trigonal K3NaS2O6 (#164) by r²SCAN → electron mass (in the ab plane) 2.0 m_e, electron mass (along c) 1.6 m_e
CdBr2 (R-3m) by r2SCAN+rVV10 → electron mass (in the ab plane) 0.28 m_e, electron mass (along c) 0.31 m_e
monoclinic CdCaRb2Br6 (#14) by r2SCAN+rVV10 → electron mass (normal to the ab plane) 0.46 m_e, electron mass (along b) 0.46 m_e, electron mass (along a) 0.54 m_e
hexagonal NpCsSe2 (#194) by r2SCAN+rVV10 → electron mass (in the ab plane) 0.40 m_e, electron mass (along c) 0.59 m_e
rhombohedral UDy3K3S8 (#166) by r2SCAN+rVV10 → electron mass (in the ab plane) 7.2 m_e
Cu2Al2Te3Se (C2) by r2SCAN+rVV10 → electron mass (at 17° from c) 0.19 m_e, electron mass (along b) 0.20 m_e, electron mass (at 17° from the normal to the bc plane) 0.22 m_e
trigonal AlMgRbCl6 (#163) by r2SCAN+rVV10 → electron mass (in the ab plane) 0.54 m_e, electron mass (along c) 0.49 m_e
rhombohedral InLaBr4 (#166) by r2SCAN+rVV10 → electron mass (in the ab plane) 36 m_e
orthorhombic Ce2LiNaS4 (#74) by r²SCAN → electron mass (along a) 0.87 m_e, electron mass (along b) 0.89 m_e, electron mass (along c) 0.90 m_e
tetragonal CaSrCs2As2 (#115) by r2SCAN+rVV10 → electron mass (in the ab plane) 0.28 m_e, electron mass (along c) 0.39 m_e
ScNbO4 (Pnc2) by r²SCAN → electron mass (along c) 1.7 m_e, electron mass (along b) 3.1 m_e, electron mass (along a) 4.3 m_e
K3Sr2IrO6 (C2/m) by r²SCAN → electron mass (along a) 3.2 m_e
BaAgSeF (P4/nmm) by r²SCAN → electron mass (in the ab plane) 0.33 m_e, electron mass (along c) 0.45 m_e
rhombohedral Cr3NiO6 (#146) by r2SCAN+U → electron mass (in the ab plane) 3.9 m_e
BiRhTeO6 (P-31c) by r²SCAN → electron mass (in the ab plane) 0.78 m_e, electron mass (along c) 0.59 m_e
Sr3CaTe4 (Cmmm) by r2SCAN+rVV10 → electron mass (along b) 0.36 m_e, electron mass (along a) 0.38 m_e, electron mass (along c) 0.38 m_e